Computed values

At the HSE level, orthorhombic ordered Cs0.75Rb0.25Br0.75I0.25 (Amm2) (remark: doubtful: it includes the strain energy of another functional's geometry) shows a mixing energy relative to Rb4Br3I and Cs4Br3I in the Cmmm structure of 2.094 meV per atom.